DFT results

Compound  Space group  System  Functional  Remark  net magnetic moment μ [Bohr magnetons per atom]
gadolinium(III) oxide (Gd2O3)  P-3m1, trigonal  using the Y2O3 cell parameters  PBEsol  -  2.80
CoFe2V  P4/mmm, tetragonal  -1.5% uniaxial deformation along [100]  rev-vdW-DF2  doubtful  1.05